| Compound | Symmetry | Functional | Result |
|---|---|---|---|
| Ni4MgYb | F-43m, No. 216 | DFT-r2SCAN | computed band gap 0.00 eV |
| Pd5LaCa4 | P4/mmm, No. 123 | DFT-r2SCAN | elastic constant (C11) 98.1 GPa; elastic constant (C12) 45.5 GPa; elastic constant (C13) 42.4 GPa; elastic constant (C33) 93.0 GPa; elastic constant (C44) 21.8 GPa; elastic constant (C66) 24.8 GPa |
| Eu2BaSi3O10 | P21/m, No. 11 | DFT-r2SCAN | effective density of valence states at 300 K 6.5e+20 per cm³; distance to the next valence band of its spin 0.00 eV; distance to the valence top of the other spin 0.47 eV |
| PdNa2O2 | Immm, No. 71 | DFT-r2SCAN | field gradient Vzz (Na) -1.97 ×10²¹ V/m²; field gradient's asymmetry (Na) 0.32; quadrupole coupling size (Na) 4.96 MHz; highest NQR line (Na) 2.52 MHz; field gradient Vzz (O) -8.99 ×10²¹ V/m²; field gradient's asymmetry (O) 0.42 |